| crystal | symmetry | system | method | remark | maximum zone-center phonon frequency (no LO-TO splitting) [cm^-1] |
|---|---|---|---|---|---|
| rock-salt TiC | - | - | HSE06 | without LO-TO splitting | 530 |
| BaIrRh | Imma, orthorhombic | - | MACE-MPA-0 (machine-learned potential) | without LO-TO splitting | 158 |
| ordered MgIn1.5Ga0.5O4 | R-3m, rhombohedral | - | PBEsol | without LO-TO splitting | 607 |
| MgLaCu2 | Fm-3m, cubic | +3.6% (111) biaxial strain | PET-OMAD-S (machine-learned potential) | without LO-TO splitting | 232 |